formula  space group  system  functional  remark  calculated band gap [eV]
titanium germanide Ti3Ge  Cmcm  -  HSE  -  0.00
(100)-oriented ordered In0.6Al0.4As0.2Sb0.8 surface  I-4m2  film thickness 6.7 Å  GGA-PBEsol  -  0.00
(110)-oriented WSnS3Se surface  Imm2  film thickness 10.2 Å  HSE  -  0.00
Pd8AuIn2 intermetallic  C2/m  (100) face, film thickness 13.4 Å  GGA-PBEsol  -  0.00
Mn3Rh2Pt  P-3m1  (10-10) surface, 7.4 Å film  r²SCAN  -  0.00
Bi5SbS3Te6  Cm  nanosheet, layer count 2  rVV10  -  0.24
SrInBF6  P1  nanosheet, layer count 2  LDA  -  1.94
LaHfSbO6  P312  -  HSE  -  5.23
potassium rhodium telluride KRhTe2  R3m  (11-20) face, film thickness 10.2 Å  GGA-PBEsol  -  0.00
Li2MgCoF6  R3  -  mBEEF  -  0.00
palladium platinum silicide PdPtSi4  Fdd2  -  LAK  -  0.00
LiFeAl2O6  C2/m  -  HSE  not the ground state  2.67